First-principles data

formula  case  functional  remark  ¹¹⁵In NQCC (C_Q) [MHz]
amorphous-phase In₂O₃  In atom (bonded to 5 O; to 6 O without the defect; 2.59 Å from the defect) at an O vacancy (charge +2; the missing O was bonded to 4 In; nearest metals In at 2.5 Å, In at 2.6 Å, In at 2.6 Å, In at 2.8 Å and In at 3.3 Å)  LAK on r2SCAN geometries  such values missed their lab check, which had only other elements; a learned potential made the glass  296
low-density a-InGaZnO₄ (ρ = 5.53 g/cm³)  In atom (bonded to 5 O and 1 H; to 6 O without the defect; 1.96 Å from the defect) at an O vacancy holding one H (charge +1; as H on metal; the missing O was bonded to 2 In and 1 Zn; nearest metals In at 2.1 Å, In at 2.1 Å, Zn at 2.7 Å, Zn at 3.6 Å and Zn at 3.6 Å)  LAK on r2SCAN geometries  such values missed their lab check, which had only other elements; a learned potential made the glass  -115